TiO2(B) (space group C2/m), (001) surface, 12.5 Å film / MACE-MPA-0 (machine-learned potential) / surface energy σ 0.35 J/m²; vs experiment: TiO2 (rutile, P42/mnm): mean surface energy 2.2 J/m² (calorimetry)
3C-AlN, (110) surface, 7.8 Å film / RPBE / surface energy σ 2.28 J/m²